First-principles data

amorphous form of InGaZnO4, Ga atom (bonded to 4 O; 3.90 Å from the defect) at interstitial H (charge -1; as H on metal; nearest metals Ga at 1.6 Å, Zn at 2.0 Å, Ga at 2.8 Å, In at 3.0 Å and Ga at 3.3 Å) / LAK on r2SCAN geometries (remark: such values missed their lab check; a learned potential made the glass; usually not the lowest form at this charge; includes a lasting rearrangement of the glass) / gallium-71 quadrupolar coupling C_Q -11.0 MHz
amorphous form of Ga2O3, Ga atom (bonded to 4 O; 3.77 Å from the defect) at an O vacancy (charge 0; the missing O was bonded to 4 Ga; nearest metals Ga at 1.4 Å, Ga at 2.0 Å, Ga at 2.1 Å, Ga at 2.2 Å and Ga at 3.4 Å) / LAK on r2SCAN geometries (remark: such values missed their lab check; a learned potential made the glass) / gallium-71 quadrupolar coupling C_Q 18.9 MHz